DFT results

As5 In6 N1 (space group P31m, No. 157), +2.4% biaxial strain in the (0001) plane, other dimensions held by GFN1-xTB (tight binding) -> elastic strain energy 10.52 meV atom⁻¹, average in-plane stress (tensile positive) 2.623 GPa
Fe5 Mo3 (space group Im-3m, No. 229), +2.4% biaxial strain in the (111) plane by EAM (force field) -> elastic strain energy 17.44 meV atom⁻¹, average in-plane stress (tensile positive) 8.656 GPa